- solid Fe(C6H8P)(C5H5) (C6H8P has SMILES PCc1cc[cH-]c1), molecular crystal, space group P21/c, Z = 4 in the primitive cell: r2SCAN-D4//rev-vdW-DF2 (remark: the same calculation in rev-vdW-DF2 missed its lab check on differences between like compounds; melting and decomposition are ignored; this method overstates metal-organics' vapor pressures, on average over tenfold) common logarithm of the equilibrium vapor pressure in Pa at 25 °C 1.3, common logarithm of the equilibrium vapor pressure in Pa at 75 °C 3.3, common logarithm of the equilibrium vapor pressure in Pa at 125 °C 4.8, temperature giving 1 Torr saturation vapor pressure over the solid 317 K
- solid Cr(C11H10)(CO)3 (C11H10 has SMILES C1=CC2CC1c1ccccc12), molecular crystal, space group Pna21, 4 formula units per primitive cell: PBE0-D4//rev-vdW-DF2 (remark: the same calculation in rev-vdW-DF2 missed its lab check on differences between like compounds; melting and decomposition are ignored; this method overstates metal-organics' vapor pressures, on average over tenfold) common logarithm of the equilibrium vapor pressure in Pa at 25 °C -1.9, common logarithm of the equilibrium vapor pressure in Pa at 75 °C 0.7, common logarithm of the equilibrium vapor pressure in Pa at 125 °C 2.6, common logarithm of the equilibrium vapor pressure in Pa at 175 °C 4.1, temperature giving 1 Torr saturation vapor pressure over the solid 384 K
- solid Ga2(C7H13N2)2(Me)4 (C7H13N2 has SMILES CC(C)[N-]C1=NCCC1), hypothetical molecular crystal built by substitution into the Al analogue's structure, P21/c, 2 f.u. per primitive cell: rev-vdW-DF2 (remark: this method missed its lab check on differences between like compounds; melting and decomposition are ignored; this method overstates metal-organics' vapor pressures, on average over tenfold; this functional's sublimation energies depend on the pseudopotentials) common logarithm of the equilibrium vapor pressure in Pa at 25 °C -0.8
- solid Cr(C8H11N)(CO)3 (C8H11N has SMILES CN(C)c1ccccc1), molecular crystal, space group P-1, 4 formula units per primitive cell: PBE0-D4//rev-vdW-DF2 (remark: the same calculation in rev-vdW-DF2 missed its lab check on differences between like compounds; melting and decomposition are ignored; this method overstates metal-organics' vapor pressures, on average over tenfold) common logarithm of the equilibrium vapor pressure in Pa at 25 °C -2.5, common logarithm of the equilibrium vapor pressure in Pa at 100 °C 1.2, common logarithm of the equilibrium vapor pressure in Pa at 150 °C 3.0, common logarithm of the equilibrium vapor pressure in Pa at 200 °C 4.3, temperature giving 1 Torr saturation vapor pressure over the solid 397 K
- solid-phase Ti(C12H23P)2Cl4 (with C12H23P given by the SMILES C1CCC(PC2CCCCC2)CC1), molecular crystal, space group P21/c, Z = 2 in the primitive cell: r2SCAN+rVV10//rev-vdW-DF2 (remark: the same calculation in rev-vdW-DF2 missed its lab check on differences between like compounds; melting and decomposition are ignored) common logarithm of the equilibrium vapor pressure in Pa at 25 °C -15.8, common logarithm of the equilibrium vapor pressure in Pa at 275 °C 0.7, common logarithm of the equilibrium vapor pressure in Pa at 325 °C 2.3, common logarithm of the equilibrium vapor pressure in Pa at 375 °C 3.7, temperature giving 1 Torr saturation vapor pressure over the solid 592 K